DFT results

[r2SCAN+rVV10] stannite CdCu2SiTe4, point defect V_Cu×: change of the net moment by a vacancy = 0.00 μB
[r2SCAN+rVV10] Bi5Sn2In5 (C2/m, No. 12), (10-1)-oriented surface: work function = 4.12 eV
[r²SCAN] Ba8W16SiO51(TeO3)7 (Cm): formation energy = -2.33 eV/atom
[r²SCAN] SnIn2O5 (Pnma, No. 62), (012)-oriented surface: surface energy = 1.07 J/m2
[r²SCAN] Sm2Sn2O7 (Fd-3m): volume = 13.2 Å³/atom
[HSE06] orthorhombic perovskite ZrCaO3: calculated band gap = 5.64 eV
[RPA, on RPBE's structures] CuPt3Y2 (P63/mmc, No. 194), (0001)-oriented surface: adsorption energy of CO in the RPA = -0.92 eV
[r2SCAN+rVV10] InHg2Br (Cmcm, No. 63), (170)-oriented surface: surface energy = 0.39 J/m2